First-principles data

r2SCAN ΔSCF on r2SCAN+rVV10 geometries predicts that a surface Mo atom (bonded to O and 10 Mo, and to F of the adsorbate; 1.1 Å below the adsorbate-free surface's top heavy atom; one of 4 alike) beside reacted XeF2 (split into Xe (with no bond to the surface) and 2 × F (on Mo)) on Mo(110)-(2×1)-O (θ = 1/2, 3-fold hollow sites) (adsorbed at a surface density of 0.89 × 10¹⁴ per cm²) (remark: its lab check passed, but had no case like this; other products may be lower) has a Mo 3d5/2 BE (vs. EF, one-point calibration to experiment) of 228.12 eV, a Mo 3d5/2 chemical shift referenced to the substrate's own Mo 3d5/2 line of 0.22 eV, a Mo 3d5/2 CLS in the initial-state approximation, relative to the substrate peak of 0.36 eV and a final-state contribution to the Mo 3d5/2 core-level shift relative to the substrate peak of -0.14 eV.